Calculated properties

α-alumina, tungsten interstitial, N↑ − N↓ equivalent to 2 μB at q = +2 and 1 μB at q = +1 by HSE (remark: such values missed their lab check) -> E$_{rel}$ (q = +2, from the q = +1 geometry) 1.11 eV, Huang–Rhys S of the final charge state +2 after a vertical transition at the geometry of charge state +1 13, accepting-mode phonon energy ħΩ for charge state +2, along the +2/+1 configuration coordinate 77 meV, E$_{rel}$ (q = +1, from the q = +2 geometry) 1.10 eV, Huang–Rhys S of the final charge state +1 after a vertical transition at the geometry of charge state +2 13, accepting-mode phonon energy ħΩ for charge state +1, along the +2/+1 configuration coordinate 76 meV
wurtzite AlN [P63mc], Mg on Al's site next to a vacancy of Al, net spin 2 μB at charge -2 and 1 μB at charge -3 by DD-r2SCAN (remark: the pair isn't bound at some charges; such values missed their lab check) -> E$_{rel}$ (q = -2, from the q = -3 geometry) 0.80 eV, Huang–Rhys S of the final charge state -2 after a vertical transition at the geometry of charge state -3 12, accepting-mode phonon energy ħΩ for charge state -2, along the -2/-3 configuration coordinate 58 meV, E$_{rel}$ (q = -3, from the q = -2 geometry) 0.86 eV, Huang–Rhys S of the final charge state -3 after a vertical transition at the geometry of charge state -2 12, accepting-mode phonon energy ħΩ for charge state -3, along the -2/-3 configuration coordinate 62 meV
monoclinic HfO2 [P21/c], Ba on Hf's site next to F on O's site, on the O site with 3 Hf neighbours at a mean 2.08 Å, net spin 1 μB at charge 0 and 0 μB at charge -1 by DD-r2SCAN (remark: one charge is never the lowest (negative U); such values missed their lab check) -> E$_{rel}$ (q = 0, from the q = -1 geometry) 1.31 eV, Huang–Rhys S of the final charge state 0 after a vertical transition at the geometry of charge state -1 55, accepting-mode phonon energy ħΩ for charge state 0, along the 0/-1 configuration coordinate 20 meV, E$_{rel}$ (q = -1, from the q = 0 geometry) 1.70 eV, Huang–Rhys S of the final charge state -1 after a vertical transition at the geometry of charge state 0 69, accepting-mode phonon energy ħΩ for charge state -1, along the 0/-1 configuration coordinate 22 meV
B1 magnesium oxide, substitutional zinc impurity at the magnesium site, N↑ − N↓ equivalent to 1 μB at q = +1 and 0 μB at q = 0 by r²SCAN (remark: one charge would lose its carrier to a band; from an extrapolated curve; such values missed their lab check) -> E$_{rel}$ (q = +1, from the q = 0 geometry) 0.52 eV, Huang–Rhys S of the final charge state +1 after a vertical transition at the geometry of charge state 0 7.2
diamond cubic Si [Fd-3m], Bi on Si's site next to Sb on Si's site, net spin 0 μB at charge +2 and 1 μB at charge +1 by HSE (remark: the pair isn't bound at some charges; such values missed their lab check) -> E$_{rel}$ (q = +2, from the q = +1 geometry) 0.03 eV, Huang–Rhys S of the final charge state +2 after a vertical transition at the geometry of charge state +1 2.2, accepting-mode phonon energy ħΩ for charge state +2, along the +2/+1 configuration coordinate 15 meV, E$_{rel}$ (q = +1, from the q = +2 geometry) 0.03 eV, Huang–Rhys S of the final charge state +1 after a vertical transition at the geometry of charge state +2 2.0, accepting-mode phonon energy ħΩ for charge state +1, along the +2/+1 configuration coordinate 13 meV
hexagonal gallium nitride, vacancy–oxygen complex ($\mathrm{Vac_{N}}$–$\mathrm{O_{N}}$), N↑ − N↓ equivalent to 1 μB at q = +1 and 0 μB at q = 0 by HISS (remark: such values missed their lab check) -> E$_{rel}$ (q = +1, from the q = 0 geometry) 0.87 eV, Huang–Rhys S of the final charge state +1 after a vertical transition at the geometry of charge state 0 30, accepting-mode phonon energy ħΩ for charge state +1, along the +1/0 configuration coordinate 25 meV, E$_{rel}$ (q = 0, from the q = +1 geometry) 0.84 eV, Huang–Rhys S of the final charge state 0 after a vertical transition at the geometry of charge state +1 27, accepting-mode phonon energy ħΩ for charge state 0, along the +1/0 configuration coordinate 27 meV
β-Si3N4 [P63/m], interstitial Ta, net spin 2 μB at charge +1 and 1 μB at charge 0 by DD-r2SCAN (remark: such values missed their lab check) -> E$_{rel}$ (q = +1, from the q = 0 geometry) 0.69 eV, Huang–Rhys S of the final charge state +1 after a vertical transition at the geometry of charge state 0 9.6, accepting-mode phonon energy ħΩ for charge state +1, along the +1/0 configuration coordinate 60 meV, E$_{rel}$ (q = 0, from the q = +1 geometry) 0.63 eV, Huang–Rhys S of the final charge state 0 after a vertical transition at the geometry of charge state +1 9.2, accepting-mode phonon energy ħΩ for charge state 0, along the +1/0 configuration coordinate 56 meV
4H-silicon carbide, hydrogen–germanium complex ($\mathrm{H_{i}}$–$\mathrm{Ge_{Si}}$), at the k site of Si, total magnetic moment 1 μ_B for q = 0 and 0 μ_B for q = -1 by r²SCAN (remark: one charge is never the lowest (negative U); the pair isn't bound at some charges; such values missed their lab check) -> E$_{rel}$ (q = 0, from the q = -1 geometry) 0.55 eV, Huang–Rhys S of the final charge state 0 after a vertical transition at the geometry of charge state -1 8.5, accepting-mode phonon energy ħΩ for charge state 0, along the 0/-1 configuration coordinate 59 meV, E$_{rel}$ (q = -1, from the q = 0 geometry) 0.60 eV, Huang–Rhys S of the final charge state -1 after a vertical transition at the geometry of charge state 0 8.7, accepting-mode phonon energy ħΩ for charge state -1, along the 0/-1 configuration coordinate 65 meV
alpha-quartz SiO2 [P3221], B on Si's site next to interstitial Cu, net spin 1 μB at charge -1 and 0 μB at charge -2, in a metastable form at charge -1 by r²SCAN (remark: it has rearranged away from the named sites; one charge is never the lowest (negative U); such values missed their lab check) -> E$_{rel}$ (q = -1, from the q = -2 geometry) 1.08 eV, Huang–Rhys S of the final charge state -1 after a vertical transition at the geometry of charge state -2 40, accepting-mode phonon energy ħΩ for charge state -1, along the -1/-2 configuration coordinate 20 meV, E$_{rel}$ (q = -2, from the q = -1 geometry) 1.08 eV, Huang–Rhys S of the final charge state -2 after a vertical transition at the geometry of charge state -1 39, accepting-mode phonon energy ħΩ for charge state -2, along the -1/-2 configuration coordinate 21 meV